Task: estimate the r2SCAN+rVV10 result for GeSi8 (space group P2_1/m).
Answer: total magnetic moment per atom 0.0 Bohr magnetons per atom

Task: estimate the r²SCAN result for the (130) surface of LaSc4O6 (space group Cmcm).
Answer: WF 2.4 eV